Ni5Cu3 (Cmmm) | MACE-MPA-0 (machine-learned potential) (remark: without LO-TO splitting) | top zone-centre optical mode 259 cm-1